Computed values

ωB97M-V//ωB97X-D3(BJ) predicts that gaseous Ga(NHMe) (name: (methylamido)gallium) has a VIE of 8.48 eV.